DFT results

At the r2SCAN level, Hg$_3$MgSTe$_3$ (R3m) shows a formation enthalpy of -0.38 eV/atom.